LaPtBiO6 [P312] was studied in vdW-DF-cx, where its volume per atom equals 14.8 Å³ per atom.